{"formula": "PtNi3Si4", "sg": "R3", "xc": "SevenNet-0 (machine-learned potential)", "formation energy [eV/atom]": -0.4}
{"formula": "Cd7SeTe6", "sg": "R-3m", "xc": "PET-OMAD-S (machine-learned potential)", "formation energy [eV/atom]": -0.3}
{"formula": "CsLi3S2", "sg": "P-3m1", "xc": "WC", "remark": "doubtful: it includes the strain energy of another functional's geometry", "formation energy [eV/atom]": -1.0}
{"formula": "GePbCSn", "sg": "R3m", "xc": "DFT (LDA)", "formation energy [eV/atom]": 0.9}
{"formula": "HfSnS4", "sg": "Cmmm", "xc": "DFT-PBEsol", "remark": "doubtful: it includes the strain energy of another functional's geometry", "formation energy [eV/atom]": -0.9}
{"formula": "WMoTe4", "case": "freestanding sheet", "xc": "DFT-PBEsol", "formation energy [eV/atom]": -0.2}
{"formula": "CsSe2O6", "sg": "Fd-3m", "xc": "DFT-PBE", "formation energy [eV/atom]": -0.7}
{"formula": "Fe3Co2Pd", "sg": "Cmmm", "xc": "DFT-PBE", "formation energy [eV/atom]": 0.0}